Computed values

Within r2SCAN meta-GGA, YZr5Al3 (P6_3/mcm) is found to have an average Bader volume per Y atom of 17.4 Å^3, an average Bader volume per Zr atom of 19.7 Å^3 and an average Bader volume per Al atom of 25.3 Å^3.

Am (Fm-3m) was studied in r2SCAN meta-GGA, where its average Bader volume per Am atom equals 33.7 Å^3.

Li4Co3O7 (P-1) was studied in r2SCAN+U, where its average Bader volume per Li atom equals 2.8 Å^3, its average Bader volume per Co atom equals 6.9 Å^3 and its average Bader volume per O atom equals 11.4 Å^3.

Ta5Mo2 (C2/m) was studied in r2SCAN meta-GGA, where its average Bader volume per Ta atom equals 17.1 Å^3 and its average Bader volume per Mo atom equals 17.8 Å^3.

Within r2SCAN+rVV10, ZnScInTe3 (P2_1/m) is found to have an average Bader volume per Zn atom of 15.4 Å^3, an average Bader volume per Sc atom of 11.9 Å^3, an average Bader volume per In atom of 30.7 Å^3 and an average Bader volume per Te atom of 40.6 Å^3.

LiMn2O2(PO4)2 (P1) was studied in r2SCAN+U, where its average Bader volume per Li atom equals 3.1 Å^3, its average Bader volume per Mn atom equals 6.5 Å^3, its average Bader volume per P atom equals 2.7 Å^3 and its average Bader volume per O atom equals 13.7 Å^3.

Within r2SCAN meta-GGA, Ta4MnSi (P4/mcc) is found to have an average Bader volume per Ta atom of 16.5 Å^3, an average Bader volume per Mn atom of 14.3 Å^3 and an average Bader volume per Si atom of 17.1 Å^3.

Ca2Ni2Ge2N (C2/m) was studied in r2SCAN meta-GGA, where its average Bader volume per Ca atom equals 13.1 Å^3, its average Bader volume per Ni atom equals 14.6 Å^3, its average Bader volume per Ge atom equals 22.7 Å^3 and its average Bader volume per N atom equals 13.9 Å^3.